Simulation summary

PBE+D3(BJ) run on GaIn₃SSe₃ (space group P3m1, #156), uniaxial ε_[112̄0] = +2.4%, ε⊥ = 0 finished: average nearest-neighbor distance = 2.590 Å, distance from gallium to the closest atom in its first coordination shell = 2.529 Å, maximum distance from Ga to its first-shell neighbors = 2.631 Å
PBE run on Bi₂Cd (space group P6/mmm, #191), with the lattice vectors of TlBi₂ finished: average nearest-neighbor distance = 3.353 Å, ⟨d⟩ from the Cd site to its 14 NNs = 3.687 Å
PBE run on Ge3Si3N8 (space group C2), +1% uniaxial strain along [100], other dimensions held finished: average nearest-neighbor distance = 1.778 Å, distance from germanium to the closest atom in its first coordination shell = 1.851 Å, maximum distance from Ge to its first-shell neighbors = 1.886 Å
r2SCAN run on AuC₂N₂Na (space group R3̄, #148), ε_biax = +1% in the (0001) plane, all other strains zero finished: average nearest-neighbor distance = 1.527 Å, distance from carbon to the closest atom in its first coordination shell = 1.169 Å, maximum distance from C to its first-shell neighbors = 1.169 Å
PBE run on Cd2AsBr, sheet, +2.4% uniaxial strain in its plane, at right angles to a shortest lattice vector finished: average nearest-neighbor distance = 2.660 Å, height difference Δz between the highest and lowest atoms = 3.908 Å, maximum distance from Br to its first-shell neighbors = 2.959 Å
PBEsol run on Br₂Ni, isolated sheet finished: average nearest-neighbor distance = 2.501 Å, height difference Δz between the highest and lowest atoms = 2.767 Å, cell length a = 3.609 Å, ⟨d⟩ from the Br site to its 3 NNs = 2.501 Å
PBEsol run on MgLi2 (space group Fd-3m), +2% biaxial strain in the (001) plane, other dimensions held finished: average nearest-neighbor distance = 2.938 Å, distance from magnesium to the closest atom in its first coordination shell = 3.245 Å, maximum distance from Mg to its first-shell neighbors = 3.422 Å
r2SCAN run on BaPt₅ (space group P6/mmm, #191), ε_biax = +1.5% in the (0001) plane, all other strains zero finished: average nearest-neighbor distance = 2.801 Å, distance from platinum to the closest atom in its first coordination shell = 2.707 Å, maximum distance from Pt to its first-shell neighbors = 2.834 Å
r²SCAN+D3(BJ) run on ClLi (space group I4/mmm, #139) (remark: doubtful) finished: average nearest-neighbor distance = 2.437 Å, ⟨d⟩ from the Li site to its 2 NNs = 2.449 Å
PBEsol run on orthorhombic LaO₃Sc, ε_biax = +2% in the (001) plane, all other strains zero finished: average nearest-neighbor distance = 2.171 Å, distance from scandium to the closest atom in its first coordination shell = 2.110 Å, maximum distance from Sc to its first-shell neighbors = 2.144 Å
LDA run on rhombohedral perovskite AlLaO₃, ε_biax = +3% in the (0001) plane, all other strains zero finished: average nearest-neighbor distance = 2.040 Å, distance from oxygen to the closest atom in its first coordination shell = 1.927 Å, maximum distance from O to its first-shell neighbors = 1.927 Å
r2SCAN run on AsIn₃P₂ (space group Pmm2, #25), ε_biax = +2% in the (001) plane, all other strains zero finished: average nearest-neighbor distance = 2.607 Å, distance from arsenic to the closest atom in its first coordination shell = 2.656 Å, maximum distance from As to its first-shell neighbors = 2.667 Å
PBE run on BiO₆Pb₂Sc (space group Fm3̄m, #225) finished: average nearest-neighbor distance = 2.256 Å, cell length a = 8.345 Å
r2SCAN run on Ga₂Pb (space group P3̄m1, #164), with the lattice vectors of Al₂Pb finished: average nearest-neighbor distance = 2.934 Å, ⟨d⟩ from the Ga site to its 3 NNs = 2.792 Å
PBE run on CaCdZn (space group Ima2), +3% biaxial strain in the (001) plane, other dimensions held finished: average nearest-neighbor distance = 2.940 Å, distance from cadmium to the closest atom in its first coordination shell = 2.830 Å, maximum distance from Cd to its first-shell neighbors = 3.562 Å
PBE run on AsGaInP (space group Cm, #8), ε_biax = +3% in the (001) plane, all other strains zero finished: average nearest-neighbor distance = 2.516 Å, distance from indium to the closest atom in its first coordination shell = 2.612 Å, maximum distance from In to its first-shell neighbors = 2.714 Å
rev-vdW-DF2 run on GeSc₂SeTe₃, isolated sheet, in-plane strain: +0.5%, biaxial finished: average nearest-neighbor distance = 2.789 Å, height difference Δz between the highest and lowest atoms = 10.97 Å, distance from tellurium to the closest atom in its first coordination shell = 2.784 Å, maximum distance from Te to its first-shell neighbors = 3.033 Å
LDA run on AlGa₂In₂N₅ (space group R3m, #160), uniaxial ε_[112̄0] = +3%, ε⊥ = 0 finished: average nearest-neighbor distance = 2.135 Å, distance from gallium to the closest atom in its first coordination shell = 2.082 Å, maximum distance from Ga to its first-shell neighbors = 2.205 Å
PBEsol run on Hf₂O₆PbSr (space group I4̄2m, #121), with the lattice vectors of SrPbTi₂O₆ finished: average nearest-neighbor distance = 2.078 Å, ⟨d⟩ from the Hf site to its 6 NNs = 1.991 Å
PBEsol run on C₄GeSi₃ (space group P3m1, #156), uniaxial ε_[0001] = +1.5%, ε⊥ = 0 finished: average nearest-neighbor distance = 1.907 Å, distance from carbon to the closest atom in its first coordination shell = 1.894 Å, maximum distance from C to its first-shell neighbors = 2.015 Å
r2SCAN run on CaI₂, isolated sheet finished: average nearest-neighbor distance = 3.152 Å, height difference Δz between the highest and lowest atoms = 3.530 Å, cell length a = 4.523 Å, ⟨d⟩ from the Ca site to its 6 NNs = 3.152 Å
PBEsol run on NNbTa (space group P4/nmm, #129), uniaxial ε_[110] = +1.6%, ε⊥ = 0 finished: average nearest-neighbor distance = 2.203 Å, distance from nitrogen to the closest atom in its first coordination shell = 2.202 Å, maximum distance from N to its first-shell neighbors = 2.261 Å
PBEsol run on Ni₃PtSi₄ (space group Pm, #6), ε_biax = -2.4% in the (001) plane, all other strains zero finished: average nearest-neighbor distance = 2.276 Å, distance from nickel to the closest atom in its first coordination shell = 2.192 Å, maximum distance from Ni to its first-shell neighbors = 2.791 Å
PBE+D3(BJ) run on AsBi₅Se₃Te₃ (space group P3m1, #156), ε_biax = +3% in the (0001) plane, all other strains zero finished: average nearest-neighbor distance = 3.000 Å, distance from selenium to the closest atom in its first coordination shell = 2.808 Å, maximum distance from Se to its first-shell neighbors = 3.136 Å
PBEsol run on LaO₄Ta (space group P4̄m2, #115), with the lattice vectors of YTaO₄ (remark: doubtful) finished: average nearest-neighbor distance = 2.147 Å, ⟨d⟩ from the La site to its 4 NNs = 2.328 Å
PBE run on O₆Pb₂TiZr (space group P4/mmm, #123), with the lattice vectors of Ba₂ZrTiO₆ finished: average nearest-neighbor distance = 2.186 Å, ⟨d⟩ from the Pb site to its 12 NNs = 2.925 Å
PBE run on GaInN₄Sb₂ (space group R3m, #160), with the lattice vectors of InGaAl₂N₄ finished: average nearest-neighbor distance = 1.975 Å, ⟨d⟩ from the Sb site to its 4 NNs = 2.196 Å
PBEsol run on Fe₂NiRu (space group P2/m, #10), with the lattice vectors of Fe₂CoNi finished: average nearest-neighbor distance = 2.459 Å, ⟨d⟩ from the Ru site to its 12 NNs = 2.477 Å
PBEsol run on Si₂Y (space group P6/mmm, #191) (remark: doubtful) finished: average nearest-neighbor distance = 2.584 Å, ⟨d⟩ from the Si site to its 3 NNs = 2.352 Å
PBEsol run on AsBr₂RbSn₂ (space group P6̄m2, #187), applied [11̄00]–[112̄0] shear of +2.25% finished: average nearest-neighbor distance = 3.100 Å, distance from arsenic to the closest atom in its first coordination shell = 2.932 Å, maximum distance from As to its first-shell neighbors = 2.957 Å
PBEsol run on NaO₂V (space group R3̄m, #166), ε_biax = +3% in the (001) plane, all other strains zero (remark: not the ground state) finished: average nearest-neighbor distance = 2.139 Å, distance from sodium to the closest atom in its first coordination shell = 2.398 Å, maximum distance from Na to its first-shell neighbors = 2.402 Å
PBEsol run on TiO2 (space group I41/amd), on the lattice of HfO2 finished: average nearest-neighbor distance = 2.062 Å, ⟨d⟩ from the Ti site to its 6 NNs = 2.062 Å